First-principles data

a Ga vacancy with added 2 H near the interface of amorphous SiO2 on amorphous InGaZnO4, 2.6 Å into the amorphous InGaZnO4 from interface 1 | HSE (remark: one site in one model; includes a wider rearrangement of the stack; not checked against measurements) | defect passivation energy, H2 molecule reference, mid-gap Fermi level of amorphous InGaZnO4 (negative = energy released) -5.11 eV
the reaction Ta(CH3)2* + H* → Ta(CH3)* + CH4* on Si-terminated TaSi2(10-12) | harmonic transition-state theory on rev-vdW-DF2 (remark: this method missed its lab check on barriers) | log10 of the forward reaction rate per site in s⁻¹ at unit coverages and 200 °C 4.6 | log10 of the forward reaction rate per site in s⁻¹ at unit coverages and 300 °C 6.2 | log10 of the forward reaction rate per site in s⁻¹ at unit coverages and 400 °C 7.2 | 300 °C reverse rate constant per site at unit coverages, log10(k/s⁻¹) 1.0
wurtzite-structure GaN containing 4.17 at.% zinc and 4.17 at.% hafnium relative to total cations, zero stress, single Ga44Zn2Hf2N48 SQS, homogeneous polarization switching via the nonpolar h-BN-like phase | LDA (remark: not checked against measurements) | energy barrier for polarization reversal 424.6 meV per formula unit | relative energy of the reversed state (initial state = 0, dopants not redistributed) 1.1 meV per formula unit | ferroelectric polarization Ps along c, half of the total reversal 2P_s 134.2 μC cm⁻²
CuAl2 (I4/mcm), free-standing 1.98 nm thick (110) film, 19 atomic layers, both faces Al-terminated and cut 0.77 Å above the next Cu layer | RPBE on rescaled r2SCAN geometries (remark: not checked against measurements) | per-atom excess energy E_exc vs. bulk (0 K, extra atoms vs. Cu metal) 0.077 eV per atom | excess energy normalised by nominal surface area (T = 0 K, extra atoms referred to copper metal) 0.81 J/m^2
substitutional N on the O site in amorphous Ga-Zn-O (Ga:Zn = 1:5), O site with original O–Zn bond lengths of 1.90, 1.95, 1.99 and 2.06 Å, EF at the CBM, referenced to ½N2 and ½O2 | r²SCAN (remark: a learned potential made the glass; not checked against measurements, and a related check on crystals missed; one site in one model; the holes would rather be in the valence band) | formation energy of the defect in the +1 charge state 5.75 eV
SiFI⁻ + I dissociation channel of electron attachment to an isolated SiFI2 molecule | PBE0-D3(BJ)//ωB97X-D3(BJ) (remark: not checked against measurements) | Eth (thermochemical, 0 K) 0.35 eV
SiClI on Si-terminated C54-TiSi2(111) | optB88-vdW//rev-vdW-DF2 (remark: the same calculation in rev-vdW-DF2 missed its lab check; some starts fell apart, so it may be short-lived) | formation energy relative to HCl(g), SiH4(g), HI(g) and H2(g) -2.22 eV
monoclinic (P21/c) ZrO2 with La on 6.25% of the cation sites and Ta on 6.25% of the cation sites, clamped to the polar phase's (001) plane at -2% biaxial strain, in its own lowest orientation, one quasi-random Zr28La2Ta2O64 cell | r2SCAN+rVV10 | effective coordination number (ECN) of La 6.6 | d_mean(La), bond length 2.334 Å | effective coordination number (ECN) of Zr 6.6 | d_mean(Zr), bond length 2.126 Å | effective coordination number (ECN) of Ta 6.4 | d_mean(Ta), bond length 2.029 Å
O-site N dopant in amorphous InGaZnO (In/Ga/Zn = 10/1/1), O site originally coordinated by three In (2.08, 2.11, 2.52 Å) and one Zn (2.09 Å) | HSE06 (relaxed in HSE06) (remark: a learned potential made the glass; not checked against measurements, and a related check on crystals missed; one site in one model; may include the glass's own relaxation) | (+/-) thermodynamic transition level above the valence band edge 1.58 eV
clean monoclinic HfO2(-111) surface, surface Hf atom (bonded to 5 O, and to F of the adsorbate; 1.4 Å below the adsorbate-free surface's top heavy atom) beside reacted XeF2 (split into Xe (on Hf) and 2 × F (on Hf)), surface coverage 0.76 nm⁻² | r2SCAN+rVV10 (remark: other products may be lower) | shortest Hf–O bond length 2.00 Å | longest Hf-O bond distance 2.14 Å | Hf–F bond length to the adsorbate 2.01 Å
gaseous AlCl(NHtBu)⁺, singlet, rearranged, cation of: (tert-butylamido)chloroaluminium | ωB97X-D3(BJ) | interatomic distance d(Al-Cl) 2.018 Å | interatomic distance d(Al-N) 1.712 Å
Ge:ZrO2, tetragonal P42/nmc, 3.12% cation-site substitution with 1.56% O-site vacancies that are not charge-compensated, cell and ions relaxed to zero stress, single Zr31GeO63 SQS cell | HSE (remark: not checked against measurements) | calculated band gap Eg (counting any defect levels) 3.96 eV
wurtzite-structure GaN containing 33.3 at.% zinc and 16.7 at.% tantalum relative to total cations, zero stress, single Ga24Zn16Ta8N48 SQS, homogeneous polarization switching via the nonpolar h-BN-like phase | GGA-PBEsol (remark: not checked against measurements) | energy barrier for polarization reversal 196.8 meV per formula unit | relative energy of the reversed state (initial state = 0, dopants not redistributed) -6.5 meV per formula unit | ferroelectric polarization Ps along c, half of the total reversal 2P_s 121.4 μC cm⁻²
Si–O bond cleavage in SiF3-OSi(OH)3 (a cluster model of SiO2) by H2F3⁻ in aqueous solution, 3 additional explicit water molecules, 1 M etchant, associative mechanism | ωB97M-V/C-PCM//B3LYP-D4 (remark: this method missed its lab check) | Gibbs free energy of TS4 (Si–O cleavage and H transfer) relative to the separated reactants at 25 °C -16.5 kJ/mol | product-complex free energy at 25 °C, referenced to the free reactants -45.5 kJ/mol
GaN (P63mc), wurtzite-type, compressed along [2-1-10] with transverse and shear stresses relaxed to zero | r²SCAN (remark: past the first instability in r2SCAN) | strain perpendicular to both the compression axis and [0001] at 16% axial shortening 4.8 % | strain perpendicular to both the compression axis and [0001] at 18% axial shortening 5.3 % | strain perpendicular to both the compression axis and [0001] at 20% axial shortening 5.8 % | strain perpendicular to both the compression axis and [0001] at 22% axial shortening 6.3 % | strain perpendicular to both the compression axis and [0001] at 24% axial shortening 7.0 % | strain perpendicular to both the compression axis and [0001] at 26% axial shortening 7.5 %
the gas-phase dissociative ionization e⁻ + AlMe2(OiPr) → AlMe(OiPr)⁺ + CH3 + 2 e⁻ | ωB97M-V//ωB97X-D3(BJ) (remark: not checked against measurements) | Eth (thermochemical, 0 K) 9.77 eV
Si4O5N2-covered Si(001), added O atom (bonded to 1 H at 0.97 Å and 1 Si at 1.63 Å with an angle of 120°; 0.3 Å into the amorphous Si4O5N2 from the interface) at a Si dangling bond (backed by three Si, a model of the Pb1 centre) with added OH (charge 0; 0.1 Å into the amorphous Si4O5N2 from the interface) in a stack | PBEsol ΔSCF on HSE06 geometries (remark: atoms' shifts narrowly missed their lab check; one small model of the interface) | O 1s CLS vs. mean BE inside defect-free a-Si4O5N2 -1.35 eV | initial-state contribution to the O 1s core-level shift relative to the mean line position inside defect-free amorphous Si4O5N2 -0.70 eV | O 1s binding energy shift arising from final-state effects, relative to the average line inside the amorphous Si4O5N2 in the absence of the defect -0.65 eV
H2* + F* → HF* + H* on RuAl (100), Al-terminated surface | r2SCAN+rVV10//rev-vdW-DF2 (remark: the same calculation in rev-vdW-DF2 missed its lab check; the top lies below the separated reactants or products) | E_act vs. separately adsorbed reactants 1.47 eV
amorphous indium gallium oxide with an atomic In:Ga ratio of 3:1, O atom (bonded to 3 In and 1 Ga at 1.88 to 2.34 Å), undefected host, quenched structure no. 4 | r²SCAN (remark: such values missed their lab check; a learned potential made the glass) | ¹⁷O QCC (C_Q) -3.00 MHz | EFG asymmetry parameter η 0.60
amorphous In-Ga-Zn oxide (In:Ga:Zn = 2:1:1), O atom (bonded to 1 In, 1 Ga and 2 Zn; to 3 In and 1 Ga without the defect; 3.79 Å from the defect) at an O vacancy holding one H (charge -1; as H on metal; the missing O was bonded to 3 In and 1 Zn; nearest metals In at 2.0 Å, In at 2.1 Å, Zn at 2.3 Å, In at 2.5 Å and Zn at 3.3 Å) | LAK on r2SCAN geometries (remark: such values missed their lab check; a learned potential made the glass; it may ionize in a larger cell; metals trap two of the electrons, and in HSE06 such forms are almost never as stable as charge +1; includes a lasting rearrangement of the glass) | ¹⁷O QCC (C_Q) 2.47 MHz
the gas-phase dissociation MoO2(NEtMe) → MoO2 + NEtMe | B2GP-PLYP-D3(BJ)//ωB97X-D3(BJ) (remark: not checked against measurements) | 0 K bond dissociation energy 4.02 eV
Sb on B's site in free-standing monolayer h-BN | HSE (remark: a charge is only barely stable; such values missed their lab check) | (0/-) thermodynamic transition level above the valence band edge 5.58 eV | Fermi-level position of the 0/-1 charge-state transition, with the vacuum level as zero -0.99 eV
bare W(110), C atom (in C4H4; bonded to H and 2 C, and to W of the surface) of reacted thiophene (split into C4H4 (on W) and S (on W)), coverage 0.88 per nm² | r2SCAN ΔSCF on r2SCAN+rVV10 geometries (remark: not checked against measurements; other products may be lower) | core-level C 1s binding-energy shift (relative to C bonded to H and 2 C in gaseous thiophene, after adding the adsorbate-free surface's work function) -1.47 eV | initial-state part of the C 1s shift (relative to C bonded to H and 2 C in gaseous thiophene, after adding the adsorbate-free surface's work function) 1.63 eV | final-state (screening) part of the C 1s shift (relative to C bonded to H and 2 C in gaseous thiophene, after adding the adsorbate-free surface's work function) -3.10 eV
first transition state in the aqueous cleavage of the Si-O bond of SiF-O at a corner of the cube Si8O12, whose other corners bear H (a cluster model of SiO2) by H3PO4, 3 further explicit waters, etchant at 1 mol/L, associative path; at this point: Si-O forms | B3LYP-D4/C-PCM | Si(central)–O(leaving) bond length 1.625 Å | magnitude of the imaginary vibrational frequency 113 cm-1 | d(Si–O) of the forming bond 2.189 Å | bond angle between the attacking and departing groups 82 degrees
gas-phase dissociation ZrMe(OMe) → Zr(OMe) + CH3 | B2GP-PLYP-D3(BJ)//ωB97X-D3(BJ) (remark: not checked against measurements; a ground state's spin is unsure; spin-contaminated) | 0 K bond dissociation energy 2.76 eV
amorphous Ga-Zn oxide (Ga:Zn = 1:1), O atom (bonded to 3 Zn at 1.87 to 1.89 Å), defect-free, quenched sample 1 | r2SCAN with semicore states (remark: such values missed their lab check; a learned potential made the glass) | ¹⁷O QCC (C_Q) 4.14 MHz
AlN (P63mc), ordered substitutional alloy with Ga occupying 1/6 of the Al sites, hexagonal wurtzite, P31m-symmetric Al5GaN6 cell with no net charge, shear deformation in the (10-10)[-12-10] system, otherwise stress-free | r²SCAN (remark: not checked against measurements; earlier instabilities weren't tested) | ideal shear strength (ISS) taken as the first peak in true stress 20.3 GPa | engineering shear strain at peak shear stress 24.5 % | change in ideal shear strength relative to the pure host 2.1 %
hydroxylated α-Al2O3(0001) surface with 15.3 bridging OH groups per nm², band of the O-H stretch of hydrogen-bonded OH bonded to two Al (one mode per cell) at the reacting site after the step O-H* + SiCl4 → O-SiCl3* + HCl, 1.4 nm² surface cell | rev-vdW-DF2 (remark: the product may have lower forms) | average bond length for the stretching mode 0.971 Å
isolated In⁰–In⁰ atom pair, lowest electronic state found, classical scattering by the repulsive part of the potential, In striking In at rest, by laboratory energy | scalar-relativistic r2SCAN (remark: not checked against measurements) | nuclear stopping cross-section εn at an incident energy of 200 eV 544 eV Å² | nuclear stopping cross-section εn at an incident energy of 600 eV 1070 eV Å² | nuclear stopping cross-section εn at an incident energy of 2000 eV 1990 eV Å² | nuclear stopping cross-section εn at an incident energy of 6000 eV 3260 eV Å²
reaction CH3C(O)CHC(CH2)O* + O* → CH2C(O)CHC(CH2)O* + OH* on the Rh(111) surface | RPBE//rev-vdW-DF2 (remark: not checked against measurements) | ΔrE for separately adsorbed species 0.18 eV
bare amorphous InGaZnO4, O atom (bonded to H and O; donating an H bond to O) of intact adsorbed H2O2, coverage 0.86 per nm² | PBEsol ΔSCF on r2SCAN+rVV10 geometries (remark: its lab check passed, but had no case like this; one small patch, and a learned potential made the glass; at best metastable, as a reacted form is lower; less sure, as electrons probably drifted into a level that the hole pulls down) | O 1s XPS peak position on a binding-energy scale zeroed at the adsorbate-free surface's vacuum level and calibrated with one measured line 538.57 eV | O 1s CLS relative to the substrate component 2.48 eV
amorphous indium zinc oxide with an atomic In:Zn ratio of 1:2, In atom (bonded to 5 O; 3.97 Å from the defect) at an O vacancy (charge +2; the missing O was bonded to 4 In; nearest metals In at 2.4 Å, In at 2.4 Å, In at 2.5 Å, In at 2.7 Å and Zn at 3.0 Å) | LAK on r2SCAN geometries (remark: such values missed their lab check, which had only other elements; a learned potential made the glass; the structure isn't a minimum in HSE06) | ¹¹⁵In quadrupolar coupling constant C_Q 245 MHz